Calculated properties

the aqueous cleavage of the In-Sb bond of In(OH)2(H2O)-SbH2 (a cluster model of InSb) by HBr (3 further explicit waters, etchant at 1 mol/L, its parts already together, a path on which the metal first binds the new group) was studied in ωB97M-V/SMD//B3LYP-D4 (remark: this method missed its lab check; includes the metal's uptake of water; the metal may hold too few waters), where its electronic energy of the reactant complex relative to the separated reactants equals -131.2 kJ/mol, its electronic energy of the first intermediate relative to the separated reactants (with the bond whole and a new group other than water on the metal) equals -138.7 kJ/mol, its electronic energy of the second transition state relative to the separated reactants (H transfer) equals 0.0 kJ/mol, its electronic energy of the second intermediate relative to the separated reactants (with the bond whole and a new group other than water on the metal) equals -58.1 kJ/mol, its electronic energy of the third transition state relative to the separated reactants (In-Sb breaks) equals -39.8 kJ/mol and its electronic energy of the product complex relative to the separated reactants equals -68.0 kJ/mol.
The ligand transfer F* + AlCl(CH3)2 → Cl* + AlF(CH3)2, which hands Cl to a top In atom (originally bonded to 6 F; already with 1 Cl in place of as many F) on InF3 surface with (01-12) orientation (1.17 nm^2 surface supercell) was studied in r²SCAN+rVV10 (remark: this method missed its lab check on barriers; a barrierless path may exist; a higher saddle may lie on the way; a lower path may exist; a more strongly bound state lies off this path; other bonds change too; the barrier may be largely the molecule's release from another site), where its overall barrier (largest rise from any state to a later one, desorption included) equals 2.31 eV.
The reaction Si-C + HCl → Si-Cl + H-C of one molecule with one Si-C bond in non-crystalline SiCN hydrogenated to 21 at.% H (cell formula Si46N32C26H28) (at one 1.94 Å bond picked for a low transition state, with the attacked Si bonded to 2 N and 2 C, and the leaving C to 4 Si at angles of 85°, 91° and 134° to the bond, in the product) was studied in r²SCAN+rVV10 (remark: the glass is a bond-switching model), where its distance from the attacked Si to the leaving C equals 2.90 Å, its distance from the attacked Si to the molecule's Cl equals 2.29 Å, its distance from the molecule's Cl to the transferred H equals 3.84 Å and its distance from the leaving C to the transferred H equals 1.09 Å.
Within PBEsol, a lone Ag adatom at a step of Ta(110) whose edge runs along a close-packed row is found to have an energy at the step's foot relative to the terrace of -0.287 eV.
Sc on Al's site in α-Al2O3 (space group R-3c) (charge +1, spin 1/2, about C1 symmetry, nucleus: O with 3 Al at 1.85 to 1.95 Å and 1 Sc at 2.04 Å, 2.49 Å from the atom with the most spin) was studied in r²SCAN on HSE06 geometries (remark: in a test radical the isotropic part was over 25% off the all-electron value), where its isotropic ¹⁷O hyperfine coupling a equals -9.82 MHz and its axial ¹⁷O hyperfine coupling b (A∥ = a + 2b) equals -11.1 MHz.
Cleavage through a sheet of As on Si sites in the (111) plane of cubic elemental silicon (Si) (space group #227) (As coverage of the plane 7.8 atoms nm⁻² or 1 per primitive 1×1 cell, no net cell charge, cleavage through a 2.36 Å interlayer gap) was studied in r²SCAN (remark: the guests' form in the crystal is probably only metastable), where its rigid separation energy (rigidly separated, far apart) equals 0.640 J/m².
The reaction C-C + HBr → C-Br + H-C of one molecule with one C-C bond in hydrogenated amorphous carbon (a-C:H) with 36% H (modelled as C96H54) (at one 1.55 Å bond picked for a low product, with the attacked C bonded to 1 H and 2 C, and the leaving C to 1 H and 3 C at angles of 103°, 114° and 117° to the bond) was studied in rev-vdW-DF2 on r²SCAN+rVV10 geometries (remark: the same calculation in r2SCAN+rVV10 missed its lab check on reaction energies; the glass is a bond-switching model; the molecule splits at another bond first), where its reaction energy (from the free gas and the empty glass, negative if favourable) equals 0.12 eV.
Ge substituting for Zn, with H added, near the a-HfO2/a-InGaZn4O7 interface (z = 1.7 Å into amorphous InGaZn4O7, with z = 0 at interface 1) was studied in HSE06 (remark: one site in one model; binding against interstitial H probably comes from the glass's unlike sites, not an attraction; not checked against measurements), where its binding energy (positive if bound) relative to interstitial H 5.8 Å into the amorphous InGaZn4O7 (Fermi level at mid-gap of amorphous InGaZn4O7) equals 0.51 eV.
*CH3CH(CH3)NCHCH3 → *CH3CH(CH3)NCCH3 + *H on Ni2Al3(10-11) (Al-terminated) was studied in rev-vdW-DF2, where its C-H distance in the transition state (breaking bond) equals 1.56 Å, its magnitude of the transition state's imaginary frequency (rigid slab) equals 715 cm-1, its net Bader charge on the adsorbate in the transition state equals -1.56 e and its zero-point correction to the forward barrier equals -0.15 eV.
the aqueous conversion of [Co(NO3)3(H2O)3]⁻ (octahedral, quartet, ligand bound by 3 O) to [Co(NO3)3(H2O)]⁻ (capped trigonal prismatic, quartet, ligand bound by 6 O) (balanced by liquid water; ligand, in any protonation state: nitrate) was studied in PBE0-D3(BJ)/SMD//B3LYP-D4 with no outer waters (remark: not checked against measurements), where its standard Gibbs energy change at 25 °C equals -10.2 kJ/mol.
A Nb-for-Al substitution in rhombohedral aluminum trifluoride was studied in HSE06, where its distance from the Nb atom to its nearest neighbour, F (charge -1) equals 2.12 Å and its displacement of the Nb atom from the lattice site (charge -1) equals 0.00 Å.
Dissolved Ge in trigonal ditantalum carbide (Ta2C) (space group #164) (Δμ_i ≤ 0 and vacancy E_f ≥ 0 as the only bounds on the rich limits, no limits from other compounds) was studied in PBEsol on r²SCAN geometries (remark: not checked against measurements), where its equilibrium activation energy of diffusion as an interstitial, from its most stable site (Ta-rich) equals 5.05 eV and its equilibrium activation energy of diffusion as an interstitial, from its most stable site (C-rich) equals 5.73 eV.
Within rev-vdW-DF2, an ordered monolayer of the phosphonic acid C12H24F3O3P (R-PO(OH)2 → RPO3H* + H*, R = 12,12,12-trifluorododecyl, H* on a surface anion) on bare rutile TiO2(110) (areal density 2.61 nm⁻², 1-molecule supercell) (remark: this kind of calculation missed its lab check; sensitive to the slab's thickness; such tilts were far too large) is found to have a tilt of the tails from the surface normal of 62 degrees.
Within RPBE//rev-vdW-DF2, NO* on Si/Ti-terminated Ti5Si3(0001) (remark: the same calculation in rev-vdW-DF2 missed its lab check; the program warned about an electronic state) is found to have an adsorption energy (negative if bound) of -3.68 eV and a formation energy (against NH3(g), H2O(g) and H2(g)) of 0.41 eV.
Within rev-vdW-DF2, the reaction Al(N(CH3)2)* + H* → Al* + HN(CH3)2* on Al/Ru-terminated RuAl(110) (remark: this method puts whole depositions too far uphill) is found to have a reaction energy (each species adsorbed separately) of 0.37 eV.
Within DD-RSH-CAM, an I-for-P substitution in zincblende aluminium phosphide (remark: a further charge may be stable) is found to have a highest stable charge of 2 e and a lowest stable charge of 0.00 e.
Interstitial Zn at the As core of the Frank partial of vacancy type in cubic gallium(III) arsenide (GaAs) (space group #216) (partial with b = 1/3⟨111⟩ bounding a (111) stacking fault, ξ ∥ ⟨110⟩, lowest-energy core of those found, 1 defect per 16.0 Å of line length) was studied in HSE06 on r²SCAN geometries (remark: the same calculation in r2SCAN missed its lab check in Si), where its binding energy to the dislocation (positive if they attract, Fermi level 0.26 eV above the valence band) equals 1.89 eV and its binding energy to the dislocation (positive if they attract, Fermi level 1.22 eV above the valence band) equals 2.85 eV.
Within r²SCAN, a free-standing 0.45 nm diameter [001] nanowire of tetragonal diplatinum silicide (Pt2Si) (space group #139) (6 atoms/cell, cell formula Pt4Si2, 300 K, I ∥ wire axis) (remark: not checked against measurements; partly reconstructed from the ideal cut; gapped, so only thermal carriers conduct and the value is very unsure) is found to have a ballistic conductance of 0.493 G₀, a ballistic conductance per cross-sectional area of 0.245 ×10¹⁵ S/m², a ratio to the bulk's ballistic conductance per area of 0.247 and a ratio to the bulk's conductivity (at the same constant relaxation time) of 0.0713.
Within r²SCAN with half a core hole, an O atom (neighbours In at 2.12 Å (which has 6 O), In at 2.14 Å (6 O), In at 2.16 Å (5 O)) in In2O3 in the amorphous state (quenched structure 6, no defects, broadening of 1 eV, energy axis shifted so the ZnO peak matches experiment) (remark: not checked against measurements; a learned potential made the glass) is found to have a peak cross-section of the O K-edge absorption (1st of 2 peaks) of 1.09 Mb and a peak cross-section of the O K-edge absorption (2nd of 2 peaks) of 1.01 Mb.
A Cl-for-C substitution complexed with C on the Si site in 4H-carborundum (hexagonal C site plus cubic (k) Si site, M(q = 0) = 1 μ_B, M(q = -1) = 0 μ_B) was studied in HSE06 (remark: the same atoms are lower as another defect; depends on the cell's size; such barriers missed their lab check, and real ones can be far lower), where its classical capture barrier from the configuration-coordinate curves (electron capture at charge 0) equals 0.03 eV and its Marcus capture barrier (electron capture at charge 0) equals 0.04 eV.
Within r²SCAN+rVV10, the reaction Si-O + NH3 → Si-NH2 + H-O of one molecule with one Si-O bond in Y2Si2O7 in the amorphous state (at one 1.61 Å bond between the attacked Si (bonded to 4 O) and the leaving O (bonded to 1 Si and 2 Y, at 120° and 130° to the bond), selected for its low transition state) (remark: a learned potential made the glass; other bonds change too) is found to have a zero-point correction to the energy of the molecule beside the bond before it reacts (relative to the free gas and the empty glass) of 0.14 eV.
the reaction RhCl(CO)2* → RhCl(CO)* + CO* on Rh(211) precovered with 7.5 CO per nm² (1.07 nm² cell) was studied in harmonic transition-state theory on rev-vdW-DF2 (remark: this method missed its lab check on clean surfaces' barriers; the saddle has no imaginary mode on a rigid slab; the saddle is mainly another motion than the bond's breaking; may be too fast, as any rise to the separated fragments isn't counted), where its log10 of the forward rate constant in s⁻¹ (200 °C) equals 11.3, its log10 of the forward rate constant in s⁻¹ (300 °C) equals 11.5 and its log10 of the forward rate constant in s⁻¹ (400 °C) equals 11.6.
Within r²SCAN-D4//ωB97X-D3(BJ), the gas-phase dissociative electron attachment e⁻ + Y(OH)(OiPr)2 → Y(OH)(OiPr) + OiPr⁻ (remark: not checked against measurements) is found to have a thermochemical threshold energy at 0 K of 2.92 eV.
Within RPBE on r²SCAN geometries, Ni diffusing by the vacancy mechanism in cubic niobium(IV) carbide (NbC) (space group #225) (occupying the Nb lattice site, associated with a missing Nb atom) (remark: not checked against measurements; the ideal crystal is unstable in this method; a lower path may be missing; activation energies built on it missed their lab check) is found to have a migration barrier (in all three dimensions) of 3.48 eV and a top of the highest hop in which the guest moves (above the lowest guest-vacancy pair) of 0.47 eV.